First-principles data

At the HSE06 ΔSCF on r²SCAN+rVV10 geometries level, a surface Al atom (bonded to 3 N, and to N of the adsorbate; 0.1 Å above the adsorbate-free surface's top heavy atom; Al-N 1.87 to 1.89 Å, Al-adsorbate N 1.87 Å; one of 2 alike) beside reacted Sn(NMe2)4 (split into C4H12N2Sn (on Al and N), C2H6N (on Al and N) and C2H6N (on Al)) on bare AlN(10-10) (coverage 0.59 per nm²) (remark: its lab check passed, but had no case like this; other products may be lower) shows an Al 2p3/2 relative binding energy (substrate line set to zero) of 0.22 eV.
According to HSE06 ΔSCF on r²SCAN+rVV10 geometries, a surface Al atom (bonded to 3 O, and to O of the adsorbate; 0.6 Å below the adsorbate-free surface's top heavy atom) beside reacted MeOH (split into CH3O (on Al) and H (on O)) on bare amorphous Al2O3 substrate (at a coverage of 0.90/nm²) (remark: one small patch, and a learned potential made the glass; other products may be lower) has an Al 2p3/2 relative binding energy (substrate line set to zero) of 0.00 eV.
At the PBEsol ΔSCF on r²SCAN+rVV10 geometries level, an Al atom (bonded to O and 2 C, and to Ge of the surface) of intact adsorbed AlMe2(OiPr) on adsorbate-free Ge(100) with buckled Ge-Ge dimers in a p(2×2) arrangement (at a coverage of 0.78/nm²) (remark: not checked against measurements) shows an EB(Al 2p3/2) − EB(Al 2p3/2 of gaseous AlMe2(OiPr), site bonded to O and 2 C) of -1.87 eV.
At the PBEsol ΔSCF on r²SCAN+rVV10 geometries level, an Al atom (in CH4Al; bonded to H and C, and to 2 O of the surface) of the adsorbed product of the step O-AlMe(OiPr)* → O-AlHMe* + Me2C=O (earlier: AlMe2(OiPr) monomer binds at O-H and loses Me as CH4) on (101)-oriented α-cristobalite SiO2 with a single-silanol surface concentration of 4.9 × 10¹⁴ cm⁻² (at a coverage of 0.61/nm²) (remark: not checked against measurements; the product may have lower forms) shows an EB(Al 2p3/2) − EB(Al 2p3/2 of gaseous AlMe2(OiPr), site bonded to O and 2 C) of -0.16 eV.